When AgPdGaF₆ [#102] is calculated with DFT (r2SCAN), the nearest neighbours (Ga–F) is 1.89 Å, the nearest neighbours (Pd–F) is 2.19 Å and the nearest neighbours (Ag–F) is 2.33 Å.
When Sr₂Ca₆Pt [#225] is calculated with DFT (r2SCAN), the nearest neighbours (Ca–Pt) is 2.82 Å and the nearest neighbours (Sr–Ca) is 4.05 Å.
When Zr₂Co₁₅Ni₂ [#166] is calculated with DFT (r2SCAN), the nearest neighbours (Co–Co) is 2.35 Å, the nearest neighbours (Ni–Ni) is 2.39 Å and the nearest neighbours (Zr–Ni) is 2.82 Å.
We ran DFT (r2SCAN) on Rb₃NaZn₂H₈ [#164] and found that its nearest neighbours (Zn–H) is 1.61 Å, its nearest neighbours (Na–H) is 2.33 Å and its nearest neighbours (Rb–H) is 2.78 Å.
We ran r²SCAN+rVV10 on Na3NpGe2Te6 [C2/m] and found that its nearest neighbours (Ge–Te) is 2.97 Å, its nearest neighbours (Np–Te) is 3.03 Å and its nearest neighbours (Na–Te) is 3.17 Å.
We ran DFT (r2SCAN) on Hf2ZrV9 [R-3m] and found that its nearest neighbours (V–V) is 2.45 Å, its nearest neighbours (Hf–V) is 2.94 Å and its nearest neighbours (Zr–V) is 3.08 Å.
When Ru2CrSn [Fm-3m] is calculated with DFT (r2SCAN), the nearest neighbours (Ru–Cr) is 2.68 Å and the nearest neighbours (Ru–Sn) is 2.68 Å.
When C₁₁H₁₀Cu₂I₂N₂S [#2] is calculated with r²SCAN+rVV10, the nearest neighbours (H–C) is 1.08 Å, the nearest neighbours (N–C) is 1.34 Å, the nearest neighbours (C–C) is 1.38 Å, the nearest neighbours (C–S) is 1.76 Å, the nearest neighbours (N–Cu) is 1.99 Å and the nearest neighbours (Cu–I) is 2.57 Å.
When EuLu₂F₈ [#12] is calculated with DFT (r2SCAN), the nearest neighbours (Lu–F) is 2.20 Å and the nearest neighbours (Eu–F) is 2.55 Å.
We ran DFT (r2SCAN) on Rb₃CdPb₄ [#59] and found that its nearest neighbours (Cd–Pb) is 3.01 Å and its nearest neighbours (Rb–Cd) is 3.62 Å.
When Lu₃Ir₂Ge₃ [#63] is calculated with DFT (r2SCAN), the nearest neighbours (Ir–Ge) is 2.46 Å, the nearest neighbours (Lu–Ir) is 2.91 Å and the nearest neighbours (Lu–Ge) is 2.97 Å.
We ran r²SCAN+rVV10 on Ac2Ga2S [R-3m] and found that its nearest neighbours (Ga–Ga) is 2.54 Å and its nearest neighbours (Ac–S) is 3.10 Å.
When Sc₃Al [#194] is calculated with DFT (r2SCAN), the nearest neighbours (Sc–Sc) is 3.06 Å and the nearest neighbours (Sc–Al) is 3.09 Å.
We ran r²SCAN+rVV10 on C₉H₁₀BF₄NO₂ [#2] and found that its nearest neighbours (H–O) is 0.98 Å, its nearest neighbours (H–N) is 1.03 Å, its nearest neighbours (C–H) is 1.08 Å, its nearest neighbours (C–O) is 1.23 Å, its nearest neighbours (C–C) is 1.34 Å and its nearest neighbours (B–F) is 1.39 Å.
We ran r²SCAN+rVV10 on DyPaS₄ [#10] and found that its nearest neighbours (Pa–S) is 2.60 Å and its nearest neighbours (Dy–S) is 2.73 Å.
We ran DFT (r2SCAN) on Sr₄Cu₃Ag [#25] and found that its nearest neighbours (Cu–Cu) is 2.51 Å, its nearest neighbours (Cu–Ag) is 2.66 Å, its nearest neighbours (Sr–Cu) is 3.11 Å and its nearest neighbours (Sr–Ag) is 3.26 Å.